amorphous Al2O3 surface with an OH density of 7.2 nm⁻², reaction WF6 → WF5* + F*, 1.11 nm² supercell, gas pressure 10 Pa by transition-state theory on optB88-vdW//r2SCAN+rVV10 (remark: r2SCAN+rVV10 missed its lab check on sticking probabilities; a higher saddle may lie on the way; includes a surface proton's move; one patch of a glass that a learned potential made; other bonds change too; the product can fall back, so it assumes a further step that takes 1 s; the saddle may be that of another motion; the slab has a lower form) -> log10(net TOF / s⁻¹) at 150 °C, without competing reactions -0.7, log10(net TOF / s⁻¹) at 250 °C, without competing reactions -0.5, log10(net TOF / s⁻¹) at 350 °C, without competing reactions -2.2, log10(net TOF / s⁻¹) at 450 °C, without competing reactions -3.7
pristine Mo(110), reaction RuCp2 → Ru(C5H5)* + C5H5* (RuCp2 = bis(cyclopentadienyl)ruthenium), 1.12 nm² supercell, gas pressure 10 Pa by transition-state theory on rev-vdW-DF2//r2SCAN+rVV10 (remark: this method missed its lab check on sticking probabilities; a higher saddle may lie on the way; crowded by its periodic images; the adsorbed molecule has a nearly broken bond; the product can fall back, so it assumes a further step that takes 1 s; with estimated vibrations) -> log10(net TOF / s⁻¹) at 150 °C, without competing reactions 0.4, log10(net TOF / s⁻¹) at 250 °C, without competing reactions 2.7, log10(net TOF / s⁻¹) at 350 °C, without competing reactions 3.2, log10(net TOF / s⁻¹) at 450 °C, without competing reactions 2.7
amorphous SiO2 surface with an OH density of 4.1 nm⁻², reaction O-H* + RuCp2 → O-Ru(C5H5)* + CpH (RuCp2 = bis(cyclopentadienyl)ruthenium) at a full inhibitor layer of trimethoxy(propyl)silane (bound by Si(nPr)(OMe)3 + H* → SiC5H13O2* + CH4O; 2.8 per nm²), less one molecule per cell,, 1.45 nm² supercell, gas pressure 10 Pa by transition-state theory on ωB97M-V//r2SCAN+rVV10 (remark: not checked against measurements; one patch of a glass that a learned potential made; the slab has a lower form; with estimated vibrations) -> log10(net TOF / s⁻¹) at 150 °C, without competing reactions -23.4, log10(net TOF / s⁻¹) at 250 °C, without competing reactions -19.1, log10(net TOF / s⁻¹) at 350 °C, without competing reactions -16.1
amorphous Si3N4 surface with 4.3 NH2 nm⁻² and 4.3 NH nm⁻², reaction Mo(MeCp)(CO)2(NO) → Mo(MeCp)(CO)(NO)* + CO (Mo(MeCp)(CO)2(NO) = dicarbonyl(methylcyclopentadienyl)(nitrosyl)molybdenum) at a full inhibitor layer of acetic acid (bound by AcOH + NH2* → C2H3O2* + NH3; 4.3 per nm²), 1.16 nm² supercell, gas pressure 10 Pa by transition-state theory on rev-vdW-DF2//r2SCAN+rVV10 (remark: not checked against measurements; an unconfirmed saddle; its edge-sharing tetrahedra may be unusually reactive; one patch of a glass that a learned potential made; the slab has a lower form; with estimated vibrations) -> log10(net TOF / s⁻¹) at 150 °C, without competing reactions -26.4, log10(net TOF / s⁻¹) at 250 °C, without competing reactions -21.7, log10(net TOF / s⁻¹) at 350 °C, without competing reactions -18.5
pristine Cu(111), reaction HfCp(OMe)3 → C8H13HfO3* + H* (by C-H scission; HfCp(OMe)3 = (cyclopentadienyl)trimethoxohafnium), 0.88 nm² supercell, gas pressure 10 Pa by transition-state theory on optB88-vdW//r2SCAN+rVV10 (remark: r2SCAN+rVV10 missed its lab check on sticking probabilities; assumes that the H is carried off; crowded by its periodic images; with estimated vibrations) -> log10(net TOF / s⁻¹) at 150 °C, without competing reactions -7.6, log10(net TOF / s⁻¹) at 250 °C, without competing reactions -6.9, log10(net TOF / s⁻¹) at 350 °C, without competing reactions -6.4, log10(net TOF / s⁻¹) at 450 °C, without competing reactions -6.1
pristine W(110), reaction MoF6 → MoF5* + F* at a full inhibitor layer of butanethiol (bound by BuSH → C4H9* + S* + ½ H2; 2.7 per nm²), 1.48 nm² supercell, gas pressure 10 Pa by transition-state theory on r2SCAN+rVV10 (remark: not checked against measurements; a higher saddle may lie on the way; an unconfirmed saddle; its electronic state is in doubt; the inhibitors move aside, over an unknown barrier; the product can fall back, so it assumes a further step that takes 1 s; with estimated vibrations) -> log10(net TOF / s⁻¹) at 250 °C, without competing reactions 1.6, log10(net TOF / s⁻¹) at 400 °C, without competing reactions 1.3, log10(net TOF / s⁻¹) at 550 °C, without competing reactions 1.0
amorphous HfO2 surface with an OH density of 6.7 nm⁻², reaction O-[C3H9Si]* + HfCp2Cl2 → O-Hf(C5H5)2Cl* + [C3H9Si]Cl (HfCp2Cl2 = dichlorobis(cyclopentadienyl)hafnium) at a full inhibitor layer of (dimethylamino)trimethylsilane (bound by SiMe3(NMe2) + H* → SiC3H9* + C2H7N; 2.5 per nm²), 1.19 nm² supercell, gas pressure 10 Pa by transition-state theory on rev-vdW-DF2//r2SCAN+rVV10 (remark: not checked against measurements; a higher saddle may lie on the way; an unconfirmed saddle; one patch of a glass that a learned potential made; with estimated vibrations) -> log10(net TOF / s⁻¹) at 150 °C, without competing reactions -34.4, log10(net TOF / s⁻¹) at 250 °C, without competing reactions -27.9, log10(net TOF / s⁻¹) at 350 °C, without competing reactions -23.5
amorphous TiO2 with 4.1 OH per nm², reaction O-H* + RuO4 → O-RuO3(OH)*, 1.46 nm² cell, gas at 10 Pa by transition-state theory on ωB97M-V//r2SCAN+rVV10 (remark: r2SCAN+rVV10 missed its lab check on sticking probabilities; its electronic state is in doubt; one patch of a glass that a learned potential made; the product can fall back, so it assumes a further step that takes 1 s) -> log10(net TOF / s⁻¹) at 150 °C, without competing reactions -19.2, log10(net TOF / s⁻¹) at 250 °C, without competing reactions -18.2, log10(net TOF / s⁻¹) at 350 °C, without competing reactions -17.5, log10(net TOF / s⁻¹) at 450 °C, without competing reactions -16.9
pristine Ru(0001), reaction [C5H6O2]H* + Hf(OtBu)4 → [C5H6O2]Hf(OtBu)3* + tBuOH (Hf(OtBu)4 = tetrakis(tert-butoxo)hafnium) at a full inhibitor layer of acetylacetone (enol) (bound by Hacac → C5H7O2* + ½ H2; 2.5 per nm²), 1.57 nm² supercell, gas pressure 10 Pa by transition-state theory on r2SCAN+rVV10 (remark: not checked against measurements; with estimated vibrations) -> log10(net TOF / s⁻¹) at 150 °C, without competing reactions -7.5, log10(net TOF / s⁻¹) at 250 °C, without competing reactions -6.9, log10(net TOF / s⁻¹) at 350 °C, without competing reactions -6.4
TiN(111) with θ(O) = 1 at the next N sites and θ(H) = 1/3 on top of the O, reaction OH* + BuSH → SBu* + H2O (BuSH = butanethiol), 0.93 nm² supercell, gas pressure 10 Pa by transition-state theory on rev-vdW-DF2//r2SCAN+rVV10 (remark: this method missed its lab check on sticking probabilities) -> log10(net TOF / s⁻¹) at 150 °C, without competing reactions -28.0, log10(net TOF / s⁻¹) at 250 °C, without competing reactions -22.9, log10(net TOF / s⁻¹) at 350 °C, without competing reactions -19.4, log10(net TOF / s⁻¹) at 450 °C, without competing reactions -16.9